DFT results

With DD-r2SCAN, we obtain for Cl_O in α-alumina (lowest-energy structure taken separately for each charge) (remark: not checked against measurements) a lowest principal value of the force dipole tensor at defect charge q = +1, Fermi level at the top of the valence band (positive when it dilates the crystal) of 11.4 eV, a middle of the three eigenvalues of the elastic dipole P, charge state q = +1, Fermi level pinned at the VBM, P > 0 for expansion of 16.9 eV and a largest principal value of the elastic dipole tensor in charge state +1 with the Fermi level at the VBM (positive for lattice expansion) of 30.0 eV.